Simulation summary

rev-vdW-DF2//r2SCAN+rVV10 gives pyridine adsorbed on bare β-Si3N4(10-10) (molecular adsorption, coverage 0.76 nm⁻²) (remark: not checked against measurements; the gap nearly closes, so it's sensitive to the cell and method; a bond of the surface opens) an adsorption energy (negative if bound) of -2.58 eV.
r2SCAN+rVV10 in VASP gives atomic N adsorbed on bare Si(111), with adatoms and rest atoms (2×2) (0.65/nm² coverage) (remark: this method missed its lab check) an adsorption energy (negative if bound) of -5.17 eV and an adsorption energy per half N2 molecule consumed, free N2 as reference of -0.39 eV.
optB88-vdW//rev-vdW-DF2 predicts that Al(N(CH3)2)3 adsorbed on Al/Ni-terminated NiAl(110) precovered with 3.0 (Cp) per nm² (lateral cell area: 1.64 nm²) (remark: the same calculation in rev-vdW-DF2 missed its lab check on clean surfaces) has an adsorption energy E_ads (negative = bound) of -1.07 eV.
r2SCAN+rVV10 predicts that MoO2Cl2 on the clean W-terminated WC(0001) surface (molecular adsorption, coverage 1.14 nm⁻²) (remark: this method missed its lab check; partly dissociated, with a bond stretched by over 18%; at best metastable, as a reacted form is lower in r2SCAN+rVV10) has an adsorption energy (negative if bound) of -4.42 eV.